Q: What does r2SCAN give for TiTaInC (space group P-3m1)?
A: The interband contribution to ε$_2$ at 0.5 eV is 51, the interband contribution to ε$_2$ at 0.75 eV is 34, the interband contribution to ε$_2$ at 1 eV is 32, the interband contribution to ε$_2$ at 1.25 eV is 31, the interband contribution to ε$_2$ at 1.5 eV is 28 and the interband contribution to ε$_2$ at 2 eV is 18.

Task: estimate the r2SCAN result for the Mg-Zn-Sn compound Mg$_4$Zn$_3$Sn (space group P4/mmm).
Answer: interband contribution to ε$_2$ at 3 eV 8.9 and interband contribution to ε$_2$ at 5 eV 1.8